Calculated properties

With r2SCAN+rVV10, we obtain for N2O7Ru (Immm, #71) a magnetic moment of 0.00 μ_B/atom.